Computed values

MeCpH adsorbed on Rh(100), MeCpH: 1-methylcyclopentadiene
functional: rev-vdW-DF2
zero-point energy change on adsorption: -0.03 eV
net Bader charge on the adsorbate: -0.12 e
work function change on adsorption (one adsorbate per 1.16 nm²): -0.90 eV
highest harmonic wavenumber of the adsorbate: 3081 cm-1

β-Ga2O3 (space group C2/m), Al on Ga's site next to Hf on Ga's site, charge +1, on the Ga site with 6 O at 1.94 to 2.07 Å, atom: Al with 6 O at 1.86 to 2.04 Å, part of the defect
functional: HSE06 ΔSCF on r²SCAN geometries
remark: such values missed their lab check, which had only other elements
core-level Al 2p binding-energy shift (relative to Al on Ga's site at charge 0): 0.49 eV

initially adsorbate-free p(2×2) buckled-dimer Si$_{0.5}$Ge$_{0.5}$(100), bearing 13.1 adsorbed F atoms per nm², removal of one surface atom as GeF4(g), cell area 1.23 nm²
functional: RPBE//r²SCAN+rVV10
remark: not checked against measurements; a rebuilt layer, which a real surface needn't reach; an upper bound; one random arrangement of the alloy
removal energy (at the easiest site found, with any ligands taken from the surface): 5.02 eV

ordered AlSb$_{0.125}$As$_{0.875}$ (space group F$\bar{4}$3m), $\mathrm{Ba_{Al}}$ defect, ordered alloy, 16e site, CN = 4 (As), mean bond 2.48 Å
functional: DD-RSH-CAM
distance from the Ba atom to its nearest neighbour, As (charge +1): 2.93 Å
displacement of the Ba atom from the lattice site (charge +1): 1.02 Å
distance from the Ba atom to its nearest neighbour, As (charge 0): 2.95 Å
displacement of the Ba atom from the lattice site (charge 0): 0.85 Å
distance from the Ba atom to its nearest neighbour, As (charge -1): 2.99 Å
displacement of the Ba atom from the lattice site (charge -1): 0.47 Å

decomposition of surface-bound OCHCC(O)O to surface-bound CHCC(O)O and oxygen adatom on Ir(100)
functional: RPBE//rev-vdW-DF2
remark: not checked against measurements
reaction energy (each species adsorbed separately): 0.17 eV

a-InGaO (In:Ga = 2:1), O atom (neighbours In at 2.08 Å (which has 5 O), In at 2.11 Å (5 O), In at 2.18 Å (6 O); 2.24 Å from the defect) at an O vacancy (charge +2; the missing O was bonded to 3 In; nearest metals In at 2.2 Å, In at 2.3 Å, In at 2.5 Å, In at 3.4 Å and In at 3.4 Å), 1 eV broadening applied, energy calibrant: measured ZnO peak
functional: LAK with a full core hole on r²SCAN geometries
remark: not checked against measurements; a learned potential made the glass
peak cross-section of the O K-edge absorption (1st of 3 peaks): 1.21 Mb
peak cross-section of the O K-edge absorption (2nd of 3 peaks): 0.65 Mb
peak cross-section of the O K-edge absorption (3rd of 3 peaks): 0.57 Mb

pristine GaAs(110), C atom (bonded to 3 H and Si; one of 2 alike) of intact adsorbed SiMe2(NMe2)2, coverage 0.74 × 10¹⁴ cm⁻²
functional: r²SCAN ΔSCF on r²SCAN+rVV10 geometries
remark: its lab check passed, but had no case like this
core-level C 1s binding energy (from the vacuum level of the adsorbate-free surface, calibrated to one measured line): 289.58 eV

(0001)-oriented wurtzite AlN between short-circuited titanium-terminated TiN(111) electrodes, 8 cation planes thick, rock-salt TiN strained to fit the film, abrupt single-domain model, with 1 N added for each outermost cation at its top interface
functional: TASK on r²SCAN+rVV10 geometries
remark: not checked against measurements; an electrode reconstructed
difference between the polarities in the two interfaces' mean electron barrier (polarized up minus down): -0.72 eV